First-principles data

Compound & Symmetry & System & Theory & Electron affinity [eV] \\
\hline
FrVTe2 & C2/c & (001) surface, 5.6 Å film & r2SCAN+D3(BJ) & 3.76 \\
magnesium germanium nitride & P2$_1$/c, no. 14 & (010) slab, 9.8 Å thin film & HSE12 & 2.58 \\